We ran optB86b-vdW on In substituting for Sn in Ba3SnN in Pm-3m (1 in 8) (remark: doubtful: it includes the strain energy of another functional's geometry) and found that its substitution energy is 0.9 eV.

When a Ni substitutional on Al (site 1 of 2) in tetragonal Al$_{3}$Pt$_{12}$W in P4/mmm (site fraction 1/6) is calculated with r2SCAN, the substitution energy is 2.9 eV.

When As substituting for Te (site 2 of 2) in NbWSe3Te in P3m1 (1 in 6) is calculated with r²SCAN+rVV10, the substitution energy is 0.7 eV.

When an As substitutional on Se (site 1 of 2) in rhombohedral InScSe$_{2}$ in R3m (site fraction 1/26) is calculated with PBEsol, the substitution energy is 1.4 eV.

When Te substituting for Mg (4-fold site) in Mg2SiO4 in Cmc21 (1 in 20) is calculated with PBEsol (remark: doubtful: the cell isn't fully relaxed), the substitution energy is 8.5 eV.

When a Ti substitutional on In in blue gold (In$_{2}$Au) (site fraction 1/16) is calculated with SevenNet-0 (machine-learned potential), the substitution energy is 0.1 eV.

We ran r²SCAN+D3(BJ) on As substituting for Ge (site 3 of 3) in CaGe2O5 in P-1 (1 in 8) (remark: doubtful: it includes the strain energy of another functional's geometry) and found that its substitution energy is 3.1 eV.

We ran rSCAN on Sr substituting for Zr in Co2ZrSi2 in I4/mmm (1 in 5) (remark: doubtful: it includes the strain energy of another functional's geometry) and found that its substitution energy is 2.4 eV.

When a Cl substitutional on Te (site 2 of 2) in rhombohedral ordered ZnS$_{0.75}$Te$_{0.25}$ in R3m (site fraction 1/6) is calculated with SevenNet-l3i5 (machine-learned potential), the substitution energy is -1.0 eV.

When a Se substitutional on Te (site 4 of 5) in monoclinic ordered Hg$_{0.6}$Zn$_{0.4}$Te in Cm (site fraction 1/15) is calculated with LDA (remark: doubtful: it includes the strain energy of another functional's geometry), the substitution energy is -0.1 eV.

We ran PBEsol on Ge substituting for Nb in palmierite-type Ba3Nb2O8 in R-3m (1 in 4) and found that its substitution energy is 5.6 eV.

We ran LDA on a Se substitutional on Te (10-fold site) in tetragonal Tl$_{5}$Te$_{3}$ in I4/mcm (site fraction 1/12) (remark: doubtful: it includes the strain energy of another functional's geometry) and found that its substitution energy is 0.0 eV.

We ran MS-B86bl on a Si substitutional on Al in rhombohedral Al$_{3}$WHf$_{2}$ in R$\bar{3}$m (site fraction 1/12) (remark: doubtful: it includes the strain energy of another functional's geometry) and found that its substitution energy is -0.2 eV.

When a Sn substitutional on In in tetragonal In$_{2}$MgSr$_{2}$ in P4/mbm (site fraction 1/12) is calculated with SOGGA (remark: doubtful: it includes the strain energy of another functional's geometry), the substitution energy is -0.7 eV.

When a Zn substitutional on Ir in A15 IrCr$_{3}$ (site fraction 1/8) is calculated with PBEsol, the substitution energy is 0.8 eV.

We ran PBEsol on a Zr substitutional on Ti in rhombohedral Ti$_{3}$MgN in R$\bar{3}$m (site fraction 1/21) and found that its substitution energy is 0.2 eV.

We ran r2SCAN on a Ru substitutional on Rh in tetragonal NiRh$_{2}$MgC in P4/mmm (site fraction 1/12) and found that its substitution energy is 0.7 eV.

We ran r²SCAN+rVV10 on an As substitutional on Te (site 2 of 2) in trigonal ordered PtSSe$_{0.5}$Te$_{0.5}$ in P3m1 (site fraction 1/6) and found that its substitution energy is -0.1 eV.

We ran SevenNet-l3i5 (machine-learned potential) on a Cl substitutional on S in triclinic SnZnCu$_{2}$SSe$_{3}$ in P1 (site fraction 1/4) and found that its substitution energy is 0.0 eV.

We ran vdW-DF3-opt2 on a Mg substitutional on Hf in tetragonal Hf$_{2}$Ge in I4/mcm (site fraction 1/16) (remark: doubtful: it includes the strain energy of another functional's geometry) and found that its substitution energy is 1.7 eV.

When Co substituting for Pd in TiPd in P4/mmm (1 in 16) is calculated with SevenNet-0 (machine-learned potential), the substitution energy is 0.5 eV.

We ran r2SCAN on a Hf substitutional on Ta in tetragonal RhTa in P4/nmm (site fraction 1/16) and found that its substitution energy is -0.2 eV.

When Ni substituting for Rh in Nb3Rh in Pm-3n (1 in 8) is calculated with PBEsol, the substitution energy is 0.9 eV.

We ran MS-B86bl on P substituting for S in TiPtSTe3 in P3m1 (1 in 4) (remark: doubtful: it includes the strain energy of another functional's geometry) and found that its substitution energy is 1.0 eV.

We ran rVV10 on an Ag substitutional on Zr in 1T-zirconium ditelluride in P$\bar{3}$m1 (site fraction 1/9) and found that its substitution energy is 3.5 eV.

We ran r2SCAN on a W substitutional on Sc in cubic Sc$_{6}$Si$_{2}$C in Fm$\bar{3}$m (site fraction 1/24) and found that its substitution energy is 1.6 eV.

When Hg substituting for In in Sc2InN3 in P2/m (1 in 4) is calculated with r2SCAN, the substitution energy is 3.4 eV.

We ran PBEsol on Hf substituting for Zr in Zr2MoGe2 in P4/mbm (1 in 12) and found that its substitution energy is 0.2 eV.

We ran HSE06 on a Se substitutional on Ga in TlSe-type In$_{0.5}$Ga$_{0.5}$Te (site fraction 1/8) (remark: doubtful: it includes the strain energy of another functional's geometry) and found that its substitution energy is 2.8 eV.

When a Pt substitutional on Ta in 2H-tantalum diselenide (site fraction 1/8) is calculated with r²SCAN+D3(BJ) (remark: doubtful: the cells may differ in a second way, such as a distortion that only some of them made, so their differences needn't come from the stated change), the substitution energy is 1.9 eV.

We ran MS-PBEl on a Cu substitutional on Ir (14-fold site) in tetragonal Al$_{4}$NiIr$_{2}$Ru in P4mm (site fraction 1/8) (remark: doubtful: it includes the strain energy of another functional's geometry) and found that its substitution energy is 1.7 eV.

We ran r2SCAN on a Si substitutional on O (next to 2 Mo and 1 Zn) in hexagonal Mo$_{3}$Zn$_{2}$O$_{8}$ in P6$_{3}$mc (site fraction 1/16) (remark: doubtful: the reference from which the result counts may be unsound) and found that its substitution energy is 3.9 eV.